At the PBE+D3(BJ) level, a sheet of WMoSe4 in Pmmn (4 layers) shows an avg. NN distance r_NN of 2.532 Å, a vertical height h between the lowest and highest atoms of 22.57 Å and an average interlayer spacing of 6.402 Å.

At the DFT-PBE level, the eta-AuSn4 (001) surface in Ccce, no. 68 (10.0-Å-thick slab) shows an avg. NN distance r_NN of 2.822 Å, a film thickness (nucleus to nucleus) of 8.915 Å and a minimum nearest-neighbour distance of 2.765 Å.